{"compound": "amorphous InGaZnO4", "system": "O atom (bonded to 1 In, 1 Ga and 2 Zn; 3.33 Å from the defect) at an O vacancy holding one H (charge -1; as H on metal; the missing O was bonded to 2 In, 1 Ga and 1 Zn; nearest metals In at 2.1 Å, Ga at 2.1 Å, Zn at 2.2 Å, In at 2.3 Å and Zn at 3.3 Å)", "method": "r²SCAN", "remark": "not checked against measurements; a learned potential made the glass; it may ionize in a larger cell; metals trap two of the electrons, and in HSE06 such forms are almost never as stable as charge +1; without the cell's charged background, about 0.2 eV higher per unit of positive charge; with the core hole its sign may differ", "O 1s binding energy shift without final-state effects, relative to the O average in the defect-free film [eV]": 0.57, "initial-state O 1s core-level binding energy shift relative to the same atom in the defect-free structure [eV]": -0.08}
{"compound": "amorphous oxide with a metal composition of In:Ga:Zn = 2:1:2", "system": "O atom (bonded to 2 In and 1 Zn; 1.58 Å from the defect) at interstitial H (charge +1; as a hydroxyl; nearest metals In at 2.5 Å, In at 2.7 Å, In at 2.8 Å, Zn at 2.8 Å and In at 2.9 Å)", "method": "r²SCAN", "remark": "not checked against measurements; a learned potential made the glass; includes a lasting rearrangement of the glass; without the cell's charged background, about 0.2 eV higher per unit of positive charge; with the core hole its sign may differ", "O 1s binding energy shift without final-state effects, relative to the O average in the defect-free film [eV]": -0.24, "initial-state O 1s core-level binding energy shift relative to the same atom in the defect-free structure [eV]": 0.30}
{"compound": "amorphous oxide with a metal composition of In:Ga:Zn = 2:1:1", "system": "O atom (bonded to 2 In and 1 Ga; 3.77 Å from the defect) at interstitial H (charge -1; as a hydroxyl; nearest metals Ga at 2.4 Å, In at 2.5 Å, In at 2.6 Å, Zn at 2.7 Å and In at 3.0 Å)", "method": "r²SCAN", "remark": "not checked against measurements; a learned potential made the glass; it may ionize in a larger cell; metals trap two of the electrons, and in HSE06 such forms are almost never as stable as charge +1; without the cell's charged background, about 0.2 eV higher per unit of positive charge; with the core hole its sign may differ", "O 1s binding energy shift without final-state effects, relative to the O average in the defect-free film [eV]": -0.27, "initial-state O 1s core-level binding energy shift relative to the same atom in the defect-free structure [eV]": -0.11}
{"compound": "amorphous In-Ga-Zn oxide (In:Ga:Zn = 1:2:1)", "system": "O atom (bonded to 2 In and 2 Zn; 3.10 Å from the defect) at an O vacancy holding one H (charge -1; as H on metal; the missing O was bonded to 1 In, 1 Ga and 1 Zn; nearest metals In at 2.0 Å, Zn at 2.1 Å, Ga at 2.6 Å, Ga at 3.2 Å and Zn at 3.5 Å)", "method": "r²SCAN", "remark": "not checked against measurements; a learned potential made the glass; metals trap two of the electrons, and in HSE06 such forms are almost never as stable as charge +1; includes a lasting rearrangement of the glass; without the cell's charged background, about 0.2 eV higher per unit of positive charge; with the core hole its sign may differ", "O 1s binding energy shift without final-state effects, relative to the O average in the defect-free film [eV]": 0.07, "initial-state O 1s core-level binding energy shift relative to the same atom in the defect-free structure [eV]": 0.01}